First-principles data

r²SCAN run on tetragonal YBiAs₂O₈ (space group I-4m2) finished: electron density-of-states effective mass = 1.0 m₀, CB effective density of states at room temperature = 2.7e+19 cm⁻³, splitting between the lowest and second-lowest conduction bands = 1.57 eV, effective hole mass = 0.75 m₀, density of states effective mass of holes = 1.8 m₀, N_V (300 K) = 6.1e+19 cm⁻³
r2SCAN + spin-orbit coupling run on monoclinic Hf₂Na₅F₁₃ (space group C2/m) finished: VB spin splitting = 0.00 meV, linear spin-splitting coefficient for holes = 0.00 eV Å, conduction-band spin splitting = 0.00 meV, spin-splitting coefficient α for conduction electrons = 0.00 eV Å